Simulation summary

Compound & Symmetry & Case & Functional & Remark & Result \\
\hline
HfZrO4 & Pc & N on O's site next to Y on Zr's site, polar orthorhombic phase, Hf and Zr in alternate (001) planes, charge +1, spin 1/2, on the O site with 2 Hf and 1 Zr at a mean 2.11 Å, about C1 symmetry, nucleus: Hf with 6 O at 2.07 to 2.29 Å and 1 N at 2.23 Å, 2.23 Å from the atom with the most spin & DD-PBE0 on HSE06 geometries & - & net spin on the atom (in its Voronoi cell) 0.015 electrons \\
diamond cubic Si & - & Au_{Si}-Bi_{Si} complex, charge +1, spin 3/2, about C3v symmetry, nucleus: Si with 3 Si at 2.34 Å and 1 Au at 2.41 Å, 2.41 Å from the atom with the most spin, mean of 3 alike & HSE06 & the ground state is unsure & net spin on the atom (in its Voronoi cell) 0.293 electrons; net s spin on the atom (in its PAW sphere) 0.009 electrons; net p spin on the atom (in its PAW sphere) 0.110 electrons; net d spin on the atom (in its PAW sphere) 0.006 electrons \\